SevenNet-l3i5 (machine-learned potential) run on CsNaMg2Sb2 (#164) finished: frequency of the lowest Γ-point optical mode (negative values denote imaginary frequencies) = 41.59 cm^-1
r2SCAN meta-GGA run on Ag2MnSiS3Se (#8) finished: effective mass of electrons = 0.67 mₑ
HSE06 hybrid DFT run on MgRbCl3 (#221) finished: theoretical direct gap E_g,dir = 6.011 eV
DFT (PBEsol) run on Ir3InAl2 (#123) finished: bulk modulus B_0 = 224 GPa
HSE06 hybrid DFT run on ScAlN2 (C2/m) finished: theoretical VBM–CBM gap = 2.66 eV
r2SCAN+D3(BJ) run on Ag2HfBr2Cl4 (#12) (remark: doubtful) finished: effective mass of electrons = 0.99 mₑ
r2SCAN meta-GGA run on FrKF2 (R-3m), -3.6% biaxial strain in the (0001) plane, other dimensions held finished: energy relative to the unstrained structure = 13.74 meV per atom, average in-plane stress (σ_xx + σ_yy)/2 (tensile > 0) = -2.832 GPa
PET-MAD-S 1.6 (machine-learned potential) run on FrRbTiCl6 (#216) finished: volume = 29.4 Å3/atom
HSE06 hybrid DFT run on ordered MgS0.25Te0.75 (#156) finished: formation energy = -1.12 eV atom⁻¹
DFT (PBEsol) run on Sc3CdGa2 (#123) finished: bulk modulus B_0 = 82 GPa
mBEEF run on L12 CrPd3, +2.25% shear strain between [110] and [001] (remark: not the ground state) finished: total magnetic moment per atom = 0.80 μB/atom
HSE06 hybrid DFT run on BaTa2P2 (I4/mmm) finished: volume = 21.9 Å3/atom